A neutral Mo vacancy in A15 Mo3Si (space group Pm-3n) (Mo-rich) was studied in r²SCAN, where its formation energy equals 2.43 eV. A neutral N-site vacancy in tantalum oxide nitride (space group C2/m) (4i, frac. coords. 0.26 0 0.15, μ_N at the N-rich limit) was studied in r²SCAN, where its formation energy equals 3.69 eV. Within r²SCAN, a neutral Al-site vacancy in FeSi-type PtAl (Al-rich conditions) is found to have a formation energy of 3.25 eV. Within r²SCAN, a neutral Ca vacancy in CaLaPtGe2 (space group C2/m) (Ca-rich) is found to have a formation energy of 3.19 eV.